With DFT-PBE, we obtain for W₃MoSe₈ [Pmm2] (under uniaxial strain of +3.6% in the [010] direction, other dimensions fixed) a hole mass (harmonic mean over directions) of 0.970 m_e. With DFT-r2SCAN, we obtain for KLiTa₂O₆ [R32] a hole mass (harmonic mean over directions) of 2.166 m_e. With GLLB-SC, we obtain for CuBS2 [I-42d] (-2.4% biaxial strain in the (001) plane) a hole mass (harmonic mean over directions) of 0.702 m_e. Calculations on TiSi₃O₈ [P3m1] with DFT-PBEsol yield a hole mass (harmonic mean over directions) of 1.479 m_e.